1. bare beta-Si3N4 (0001), band of the symmetric C-H stretch of CH2 bonded to C and N (one mode per cell) at the reacting site after the step Hf(NEtMe)4 → Hf(NEtMe)3* + NEtMe*, slab model with a cell area of 1.5 nm²: rev-vdW-DF2 (remark: such values missed their lab check in r2SCAN+rVV10; the product may have lower forms) harmonic vibrational wavenumber ν̃ 2817 1/cm
2. monoclinic HfO2 in P21/c, C on O's site next to Zr on Hf's site, charge +4, at a 3-fold site of O, C1 symmetry, local vibrational mode: the 2nd highest of 3, mainly a stretch of O-C: RPBE at r2SCAN's lattice (remark: its lab check passed, but had no case like this) ω_harm 1158 1/cm
3. HfSiO4 in I4_1/amd, #141, P-on-Si substitution (P_{Si}), charge +1, D2d symmetry, local vibrational mode: the only one: RPBE at r2SCAN's lattice (remark: its lab check passed, but had no case like this; may lie within the host's longitudinal optical band) ω_harm 1126 1/cm
4. hydrogen-terminated silicon (100)-(2×1) with one hydrogen atom at each end of every dimer, band of the C-H stretch of CH3 bonded to N (one mode per cell) at the reacting site after the step Si-H* + Hf(NEtMe)4 → Si-NEtMe* + HfH(NEtMe)3, slab model with a cell area of 1.2 nm²: rev-vdW-DF2 (remark: the product may have lower forms) harmonic vibrational wavenumber ν̃ 2948 1/cm
5. gaseous ZnHF⁻, doublet, anion of: fluorohydridozinc: ωB97X-D3(BJ) harmonic frequency ω_1 (of 3 modes, lowest first) 407 1/cm, harmonic frequency ω_2 (of 3 modes, lowest first) 476 1/cm, harmonic frequency ω_3 (of 3 modes, lowest first) 1477 1/cm
6. wurtzite GaN in P6_3mc, #186, Be-on-Ga substitution paired with an O-on-N substitution (Be_{Ga}–O_{N}), charge 0, C3v symmetry, local vibrational mode: the 3rd highest of 4, 2-fold degenerate, in a phonon gap: PBEsol at r2SCAN's lattice (remark: its lab check passed, but had no case like this) ω_harm 443 1/cm
7. monoclinic ZrO2 in P2_1/c, #14, C-on-O substitution paired with a Mg-on-Zr substitution (C_{O}–Mg_{Zr}), charge +2, at a 3-fold site of O, C1 symmetry, local vibrational mode: the 2nd highest of 3, mainly a stretch of O-C: RPBE at r2SCAN's lattice (remark: its lab check passed, but had no case like this) ω_harm 1068 1/cm
8. hydroxylated α-Al2O3(0001), with 15.3 bridging OH per nm², band of the rock of CH3 bonded to Si (mixed with the bend of OH bonded to two Al; the highest in wavenumber of 3 such; 3 modes per cell) at the reacting site after the step O-H* + SiMe3Cl → O-SiMe3* + HCl, 1.4 nm² cell: rev-vdW-DF2 (remark: such values missed their lab check in r2SCAN+rVV10; the product may have lower forms) intensity-weighted average harmonic wavenumber 817 1/cm